First-principles data

Ba3Ti4Ta4O21 (space group C2/c)
functional: r2SCAN shifted to the HSE06 gap
RI at 589 nm (along b): 2.21
principal refractive index at 589 nm (30° from a): 2.22
refractive index n for 589 nm light polarised at 30° to the c axis: 2.24

orthorhombic MnYRbSe₃ (space group Cmcm, #63)
functional: r2SCAN+rVV10 shifted to the HSE06 gap
index of refraction for a-polarized light (589 nm): 2.46
RI at 589 nm (along b): 2.25
refractive index at 589 nm for light polarized along c: 2.51

KTe3O6F (space group R-3)
functional: r2SCAN shifted to the HSE06 gap
index of refraction at 589 nm for light polarized perpendicular to the c-axis: 2.09
refractive index at 589 nm for light polarized along c: 1.90

tetragonal Ba₄GeAs₄ (space group P4₂/nmc, #137)
functional: r2SCAN+rVV10 shifted to the HSE06 gap
index of refraction at 589 nm for light polarized perpendicular to the c-axis: 3.28
refractive index at 589 nm for light polarized along c: 3.55

triclinic C₁₀H₂₀O₄ (space group P-1, #2)
functional: r2SCAN+rVV10 shifted to the HSE06 gap
refractive index for 589 nm light polarised at an angle of 57° to the b-axis: 1.57
principal refractive index at 589 nm (41° from a): 1.58
refractive index n for 589 nm light polarised at 44° to the c axis: 1.59

orthorhombic TcRb₅O₄F₂ (space group Amm2, #38)
functional: r2SCAN shifted to the HSE06 gap
index of refraction for a-polarized light (589 nm): 1.67
RI at 589 nm (along b): 1.66
refractive index at 589 nm for light polarized along c: 1.70

orthorhombic HfCs₂O₃ (space group Cmcm, #63)
functional: r2SCAN shifted to the HSE06 gap
index of refraction for a-polarized light (589 nm): 1.82
RI at 589 nm (along b): 1.87
refractive index at 589 nm for light polarized along c: 1.84

monoclinic GaScO₃ (space group C2/c, #15)
functional: r2SCAN shifted to the HSE06 gap
index of refraction for a-polarized light (589 nm): 1.89
RI at 589 nm (along b): 1.92
n(589 nm, E ⊥ ab): 1.96

monoclinic Np₂LaLi₃S₆ (space group C2/m, #12)
functional: r2SCAN shifted to the HSE06 gap
refractive index (589 nm, nearly ⊥ ab plane): 2.48
refractive index for 589 nm light polarised at an angle of 4° to the b-axis: 3.27
index of refraction for a-polarized light (589 nm): 3.32

C6H11N3O6 (space group P-1)
functional: r2SCAN+rVV10 shifted to the HSE06 gap
refractive index for 589 nm light polarised at an angle of 23° to the b-axis: 1.44
refractive index n for 589 nm light polarised at 50° to the c axis: 1.76
refractive index n for 589 nm light polarised at 40° to the c axis: 1.80

tetragonal Ga₃Cu₃SiSe₈ (space group P-4, #81)
functional: r2SCAN shifted to the HSE06 gap
index of refraction at 589 nm for light polarized perpendicular to the c-axis: 3.15
refractive index at 589 nm for light polarized along c: 3.11

Cs3PaTe8 (space group I-42m)
functional: r2SCAN+rVV10 shifted to the HSE06 gap
index of refraction at 589 nm for light polarized perpendicular to the c-axis: 2.75
refractive index at 589 nm for light polarized along c: 3.23

triclinic C₁₅H₁₄F₂N₂Si (space group P-1, #2)
functional: r2SCAN+rVV10 shifted to the HSE06 gap
principal refractive index at 589 nm (7° from a): 1.63
refractive index for 589 nm light polarised at an angle of 27° to the b-axis: 1.90
refractive index n for 589 nm light polarised at 36° to the c axis: 2.58

Cs2NaZrOF5 (space group I4mm)
functional: r2SCAN shifted to the HSE06 gap
index of refraction at 589 nm for light polarized perpendicular to the c-axis: 1.56
refractive index at 589 nm for light polarized along c: 1.64

monoclinic C₆H₆F₄N₄O₈ (space group P2₁/c, #14)
functional: r2SCAN+rVV10 shifted to the HSE06 gap
RI at 589 nm (along b): 1.51
refractive index (589 nm, nearly ⊥ ab plane): 1.60
principal refractive index at 589 nm (4° from a): 1.71

MgCrVO4 (space group Imma)
functional: r2SCAN+U shifted to the HSE06 gap
index of refraction for a-polarized light (589 nm): 2.23
RI at 589 nm (along b): 2.04
refractive index at 589 nm for light polarized along c: 2.02

monoclinic C₁₄H₂₄Si₂ (space group C2/m, #12)
functional: r2SCAN+rVV10 shifted to the HSE06 gap
n(589 nm) nearly ⊥ bc: 1.67
RI at 589 nm (along b): 1.69
refractive index n for 589 nm light polarised at 8° to the c axis: 1.69

monoclinic ordered Mg₀.₅Hg₀.₅S (space group Cm, #8)
functional: r2SCAN shifted to the HSE06 gap
RI at 589 nm (along b): 2.31
principal refractive index at 589 nm (31° from a): 2.45
refractive index n for 589 nm light polarised at 55° to the c axis: 3.12

triclinic C₉H₆DyN₃O₇ (space group P-1, #2)
functional: r2SCAN+rVV10 shifted to the HSE06 gap
principal refractive index at 589 nm (9° from a): 1.63
refractive index n for 589 nm light polarised at 40° to the c axis: 1.93
refractive index for 589 nm light polarised at an angle of 31° to the b-axis: 2.03

RbKFeO3 (space group P-1)
functional: r2SCAN+U shifted to the HSE06 gap
refractive index for 589 nm light polarised at an angle of 40° to the b-axis: 1.85
refractive index n for 589 nm light polarised at 54° to the c axis: 2.17
principal refractive index at 589 nm (21° from a): 2.38

rhombohedral SrSn₄P₆O₂₄ (space group R-3, #148)
functional: r2SCAN shifted to the HSE06 gap
index of refraction at 589 nm for light polarized perpendicular to the c-axis: 1.64
refractive index at 589 nm for light polarized along c: 1.65

monoclinic C₄H₉ClN₂ (space group C2/c, #15)
functional: r2SCAN+rVV10 shifted to the HSE06 gap
RI at 589 nm (along b): 1.65
n(589 nm) nearly ⊥ bc: 1.66
refractive index n for 589 nm light polarised at 8° to the c axis: 1.70

monoclinic ZnAg₃F₈ (space group Cm, #8)
functional: r2SCAN shifted to the HSE06 gap
index of refraction for a-polarized light (589 nm): 1.77
n(589 nm, E ⊥ ab): 2.99
RI at 589 nm (along b): 3.43

monoclinic C₄H₆O₃ (space group P2₁/c, #14)
functional: r2SCAN+rVV10 shifted to the HSE06 gap
RI at 589 nm (along b): 1.58
principal refractive index at 589 nm (26° from a): 1.61
refractive index n for 589 nm light polarised at 50° to the c axis: 1.63

orthorhombic Cs₅OBrCl₂ (space group Immm, #71)
functional: r2SCAN+rVV10 shifted to the HSE06 gap
index of refraction for a-polarized light (589 nm): 1.65
RI at 589 nm (along b): 1.68
refractive index at 589 nm for light polarized along c: 1.68

monoclinic K₂Ni(SeO₄)₂·6H₂O (space group P2₁/c, #14)
functional: r2SCAN+U shifted to the HSE06 gap
n(589 nm) nearly ⊥ bc: 1.57
RI at 589 nm (along b): 1.57
refractive index n for 589 nm light polarised at 4° to the c axis: 1.58

monoclinic C₈H₁₈N₈O₄S₂ (space group P2₁/c, #14)
functional: r2SCAN+rVV10 shifted to the HSE06 gap
refractive index n for 589 nm light polarised at 42° to the c axis: 1.67
RI at 589 nm (along b): 1.70
principal refractive index at 589 nm (24° from a): 1.94

monoclinic Bi₂LaNa₃S₆ (space group C2/m, #12)
functional: r2SCAN shifted to the HSE06 gap
n(589 nm, E ⊥ ab): 2.69
index of refraction for a-polarized light (589 nm): 2.93
RI at 589 nm (along b): 2.93

C28H40NiO2P2 (space group P-1)
functional: r2SCAN+rVV10 shifted to the HSE06 gap
principal refractive index at 589 nm (46° from a): 1.60
refractive index for 589 nm light polarised at an angle of 30° to the b-axis: 1.81
refractive index n for 589 nm light polarised at 17° to the c axis: 1.86

Li2Ba2CeS5 (space group C2/m)
functional: r2SCAN shifted to the HSE06 gap
principal refractive index at 589 nm (17° from a): 2.30
RI at 589 nm (along b): 2.46
refractive index n for 589 nm light polarised at 45° to the c axis: 2.54

triclinic K₇(P₆O₁₈)(NO₃)·H₂O (space group P1, #1)
functional: r2SCAN shifted to the HSE06 gap
refractive index for 589 nm light polarised at an angle of 51° to the b-axis: 1.49
refractive index n for 589 nm light polarised at 47° to the c axis: 1.54
principal refractive index at 589 nm (22° from a): 1.54

monoclinic CoTlRbBr₄ (space group P2₁/m, #11)
functional: r2SCAN+U+rVV10 shifted to the HSE06 gap
RI at 589 nm (along b): 1.91
n(589 nm) nearly ⊥ bc: 1.91
refractive index n for 589 nm light polarised at 9° to the c axis: 1.95